Simulation summary

Q: What does DFT (r2SCAN) give for an In atom (neighbours O at 2.07, 2.08, 2.09 and 2.15 Å; nearest metal Ga at 3.12 Å; 2.27 Å from the defect) at an O vacancy (charge +1; the missing O was bonded to 3 In; nearest metals In at 2.0 Å, In at 2.3 Å, In at 2.4 Å, Ga at 3.3 Å and Ga at 3.7 Å) in InGaZnO4 (amorphous, low density, 4.75 g/cm³) (remark: not checked against measurements; a learned potential made the glass; this method's Ga and In couplings were 30 to 70% too small in two measured radicals; the isotropic part lacks core polarization; this form is never the stable one in HSE06)?
A: The isotropic ¹¹⁵In hyperfine coupling is 539 MHz, the principal ¹¹⁵In hyperfine value (smallest in size) is 510 MHz, the principal ¹¹⁵In hyperfine value (middle in size) is 516 MHz and the principal ¹¹⁵In hyperfine value (largest in size) is 590 MHz.